Calculated properties

Q: What does DFT (PBE) give for HfZrTiGeO8 (space group Pmmm) (remark: doubtful: the cell and its end members may not have kept one structure)?
A: The mixing enthalpy with respect to Pmmm Hf2TiGeO8 and Pmmm Zr2TiGeO8 is 0.054 meV/atom.